Calculated properties

With r²SCAN+rVV10, we obtain for ScInS<sub>2</sub> [R-3m, rhombohedral] an average volume per atom of 22.3 Å³ per atom. With r²SCAN+rVV10, we obtain for ScInSe<sub>2</sub> [R-3m, rhombohedral] a formation energy from the elements of -1.36 eV per atom. In the lab, MgSiN2 (Pna21) shows a band gap of 5.6 eV (X-ray emission and absorption). With DD-r²SCANH, we obtain for chalcopyrite MgSiN<sub>2</sub> a calculated energy band gap of 5.78 eV. Calculations on SrAg<sub>2</sub>Ge<sub>2</sub> [I4/mmm, tetragonal] with r²SCAN yield a formation energy from the elements of -0.36 eV per atom. With r²SCAN+rVV10, we obtain for AgIn<sub>2</sub>Te<sub>3</sub>I [Cm, monoclinic] a formation energy from the elements of -0.39 eV per atom. With the Wannier-Mott model (on r²SCAN's masses and permittivity), we obtain for Ca<sub>2</sub>PI [R-3m, rhombohedral] an exciton binding energy E<sub>b</sub> (Wannier–Mott model) of 0.154 eV and a Wannier-Mott exciton radius of 8.6 Å. With r²SCAN+rVV10, we obtain for vacancy-ordered double perovskite Rb2TiCl6 [Fm-3m] a bulk elastic modulus of 19 GPa. With r²SCAN, we obtain for Rh<sub>5</sub>Ga<sub>2</sub>As [Pbam, orthorhombic] a shear elastic modulus of 75 GPa and a Young's modulus of elasticity of 200 GPa.